First-principles data

Task: estimate the HSE06 hybrid DFT result for a N atom occupying a S lattice site (N(S)) in beta-tin monosulfide (No. 63) (remark: By its imaginary polar vibration the perfect crystal would distort at 0 K, and these numbers are for the undistorted form).
Answer: acceptor ionization energy (0/-) 0.00 eV and Ec − ε(0/-) 0.57 eV

Task: estimate the r2SCAN with HSE06 band edges result for Sn on Bi's site in Bi2GeO5 (Cmc21).
Answer: ε(+/-) − Ev 2.32 eV and Ec − ε(+/-) 1.45 eV

Task: estimate the HSE06 hybrid DFT result for a Sb monovacancy (V(Sb)) in IrSbP (No. 14).
Answer: acceptor ionization energy (0/-) 0.71 eV, Ec − ε(0/-) 0.75 eV, ε(-/2-) − Ev 0.98 eV and Ec − ε(-/2-) 0.47 eV

Task: estimate the DD-RSH-CAM result for a Cl atom occupying a Se lattice site (Cl(Se)) in Mg₂P₂Se₆ (No. 148).
Answer: ε(+/0) − Ev 1.44 eV, donor ionization energy (+/0) 1.99 eV, acceptor ionization energy (0/-) 1.54 eV and Ec − ε(0/-) 1.90 eV

Task: estimate the r2SCAN meta-GGA result for P on N's site next to interstitial Be in wurtzite GaN (P63mc) (remark: the host may rearrange around P_N–Be_i(0)).
Answer: ε(2+/0) − Ev 2.47 eV

Q: What does r2SCAN with HSE06 band edges give for Li at an interstitial site (Liᵢ) in β-calcium nitride?
A: The ε(+/0) − Ev is 1.70 eV and the donor ionization energy (+/0) is 0.02 eV.

Q: What does r2SCAN with HSE06 band edges give for a Cl atom occupying an O lattice site (Cl(O)) in AuOF (No. 148)?
A: The ε(+/0) − Ev is 2.13 eV, the donor ionization energy (+/0) is 1.10 eV, the acceptor ionization energy (0/-) is 2.92 eV and the Ec − ε(0/-) is 0.31 eV.

Task: estimate the HSE06 hybrid DFT result for a vanadium atom occupying a Pb lattice site in palmierite (potassium lead sulfate).
Answer: ε(2+/+) − Ev 0.69 eV, Ec − ε(2+/+) 5.38 eV, ε(+/0) − Ev 2.56 eV, donor ionization energy (+/0) 3.51 eV, acceptor ionization energy (0/-) 5.80 eV and Ec − ε(0/-) 0.26 eV